[PBEsol+DMFT] Cu4MnTe4 (space group #121), I_{Te}, substituted fraction x = 1/16: largest lasting moment of a d shell in the paramagnet = 3.825 μB, largest instantaneous moment of a d shell = 3.915 μB
[SG4] ZrRuIrAl (space group F-43m): bulk modulus = 225 GPa
[r2SCAN+SOC] HfTiZnGa (space group #119): volume = 17 Å³/atom
[DFT (PBEsol)] Ru6Pt (space group C2/m), (100) surface, 8.8 Å film: mean distance to the nearest neighbour = 2.573 Å, distance between the film's outermost nuclei = 8.035 Å, shortest distance between two atoms = 2.531 Å
[r2SCAN+rVV10] Co21Ga2B6 (space group #225), C_{B}, substituted fraction x = 1/6: density of states within about 0.4 eV of the Fermi level = 0.898 states/eV per atom, spin polarisation near the Fermi level = -57.43 %, net spin moment of the cell = 26.18 μB, largest spin moment on one atom = 2.027 μB
[DFT (PBEsol)] (11-20) Hg2ZnSe3 surface (space group #156), slab thickness = 8.4 Å: calculated band gap = 0.9 eV
[PET-MAD-S 1.6 (machine-learned potential)] Ta4OsRu3 (space group C2): bulk modulus = 210 GPa
[DFT (PBEsol)] ZrNi6Ge6 (space group #162), V_{Ge} (q = 0) (site 2 of 3), 39-atom supercell, elemental reference states: defect formation energy = 1.9 eV
[BEEF-vdW] LaZnRhGe2 (space group I-4m2), (100) surface, 8.3 Å film (remark: doubtful: it includes the strain energy of another functional's geometry): surface energy = 1.2 J/m2
[DFT-LDA] beta-bismuth tetratitanate: calculated widest gap near the Fermi level = 2.007 eV, calculated gap between filled and empty levels = 2.007 eV; vs experimental value: Bi2Ti4O11 (monoclinic, C2/c): optical gap 3.24 eV (powder, UV-Vis diffuse reflectance)
[SevenNet-l3i5+D3(BJ) (machine-learned potential)] Sn3S4Se2 (space group #12): volume = 24 Å³/atom
[HISS] (100) Mg2SnSiAs4 surface (space group #82), slab thickness = 6.0 Å: ionization energy = 5.5 eV
[DFT (PBEsol)] FeIr2Pt, (100) film, about 8 Å thick, with Ru for the outermost Fe: density of states within about 0.2 eV of the Fermi level = 1.274 states/eV per atom, spin polarisation near the Fermi level = -9.27 %, largest spin moment on one atom = 2.712 μB
[DFT-LDA] Ba3SnN (space group P63/mmc): density of states within about 0.4 eV of the Fermi level = 0.832 states/eV per atom
[DFT-LDA] Hf3Zr2S4Se6, Sb_{Hf} (next to 6 Se) in a sheet, substituted fraction x = 1/6 (remark: doubtful): work function = 6.2 eV
[r2SCAN meta-GGA] Ba3Ge2Si2 (space group Immm), neutral Ge interstitial, 35-atom cell: largest shift of a host atom = 0.989 Å